Simulation summary

With DFT-r2SCAN, we obtain for ZrBe4C3 in R-3m a formation energy of -0.41 eV/atom.

Calculations on Nb2CoPd9 in I4/mmm with DFT-r2SCAN yield a formation energy of -0.30 eV/atom.

With DFT-r2SCAN, we obtain for Au2TaF3 in P1 a volume of 15.9 Å³/atom.

With DFT-r2SCAN, we obtain for CsNa2YBi2 in Pmmn a volume of 38.3 Å³/atom.

With DFT-PBEsol, we obtain for ScAuSn4 in R3m a shear modulus of 25 GPa and a Young's modulus of 65 GPa.

Calculations on Ti4Te5 in C2/m (no spin) with r2SCAN+rVV10 yield a density of 6.52 g/cm³, a cohesive energy of 4.38 eV/atom and a states at Fermi level of 0.856 per eV per atom.

With r2SCAN+rVV10, we obtain for CoRhZrTe6 in Pm a largest atomic moment of 1.39 μB and a size of the spin polarisation at Fermi level of 33 %.

With DFT-r2SCAN, we obtain for BeZrTe in Cmcm (temperature: 1900, phases: both) a volume of the crystal at 1900 K, by ab initio dynamics of 23.46 Å³ per atom.

With r2SCAN+rVV10, we obtain for FrCuTe3Se in P2_12_12_1 a bulk modulus of 17 GPa.

Calculations on CuNi2PtO5 in C2/m with r2SCAN+U yield a volume of 10.5 Å³/atom.

Calculations on MgMnNi4 in F-43m with DFT-r2SCAN yield a density of 7.01 g/cm³, an energy above competing phases of 36 meV/atom, a cohesive energy of 4.09 eV/atom and a states at Fermi level of 0.74 per eV per atom.

With DFT-r2SCAN, we obtain for Hf2Ti5 in R-3m a net magnetic moment of 0.00 μB/atom.

With DFT-r2SCAN, we obtain for Ca3Mg2As2S2 in R-3m a theoretical least direct gap of 2.47 eV.

With r2SCAN+rVV10, we obtain for chromium tritelluride in P-31m a volume of 30.5 Å³/atom.

With an optimally tuned hybrid (PBE-based, with a spin-orbit correction), we obtain for LiCuTe in P4/nmm a theoretical excess of the least direct gap over the band gap, by the optimally tuned hybrid of 0.29 eV.

With DFT-r2SCAN, we obtain for MgOs2O6 in C2/m a formation energy of -1.52 eV/atom.